We ran AM05 on a (001)-oriented surface of Cu2NiSn (Cmcm) (thickness t = 6.5 Å) (remark: doubtful) and found that its density of states N(E) averaged over approximately EF ± 0.2 eV is 0.578 states/eV per atom.